Crystal	Symmetry	Functional	N(E) within ~0.2 eV of EF [states/eV per atom]
orthorhombic HfN₃NbZr	Imm2	DFT (PBEsol)	0.319